With r²SCAN+U and HSE06, we obtain for Ni3Fe4(PO4)6 [P-1, No. 2] a largest ω_LO among the polar modes of 1249 cm⁻¹.

With r²SCAN+rVV10 and HSE06, we obtain for KCeSiS4 [P21, No. 4] a largest ω_LO among the polar modes of 593 cm⁻¹.